First-principles data

| compound | symmetry | case | functional | remark | Ca displacement from the ideal lattice site [Å] |
|---|---|---|---|---|---|
| C | Fd-3m | Ca on C's site, charge +2, 2 unpaired electrons | r2SCAN | rough, as its spin state depends on the k-points | 0.04 |